crystal, symmetry, case, theory, net magnetic moment [μB/atom], measured
intermetallic Fe5Ni3, C222, "(001) biaxial strain, ε_∥ = +2%, ε_⊥ = 0", PBEsol, 1.84, "unstrained Fe0.625Ni0.375 (alloy): saturation moment per atom 1.914 μB (2 K, mean moment, mainly fcc)"